Calculated properties

formula & space group & functional & result \\
\hline
MoZr$_{2}$C & No. 187 & PBEsol & volume 16.3 A^3/atom \\
BeHg4Se5 & I-4 & N12 & lowest optical-branch frequency at the BZ center (negative for an imaginary mode) 26.70 cm-1 \\
Al3GaN2As2 & Cmm2 & N12 & N(E) within ~0.4 eV of E$_{F}$ 0.186 states/eV per atom \\
RuW$_{2}$Ta$_{3}$ & No. 123 & vdW-DF-C09 & ΔH$_{f}$ -0.23 eV/atom \\
TaNbVW & F-43m & MACE-MPA-0 (machine-learned potential) & ΔH$_{f}$ 0.02 eV/atom \\
VRe & Pm-3m & optB88-vdW & N(E) within ~0.2 eV of E$_{F}$ 0.479 states/eV per atom; ⟨v$_{F}$⟩ 5.206 10⁵ m/s \\
WZn$_{3}$N$_{4}$ & No. 121 & PBEsol & bulk modulus K 164 GPa \\
lanthanum tantalate (LaTaO$_{4}$) & No. 88 & PBEsol & calculated band gap 4.61 eV \\
Al$_{3}$Ir$_{5}$ & No. 65 & PBEsol & volume 13.8 A^3/atom \\
InCrBi$_{2}$O$_{6}$ & No. 146 & BLYP & calculated band gap 1.09 eV \\
IrNaTe$_{2}$ & No. 194 & LDA & volume 25.0 A^3/atom \\
Mg4ZnO5 & I4/m & PET-MAD-S 1.6 (machine-learned potential) & C$_{44}$ 142.9 GPa; polycrystalline Poisson's ratio ν (Hill average) 0.201; aggregate compressional wave velocity V$_{P}$ 8.677 km s⁻¹; aggregate shear-wave velocity V$_{S}$ 5.308 km s⁻¹; Debye temperature Θ$_{D}$ from the average sound velocity 828.3 K \\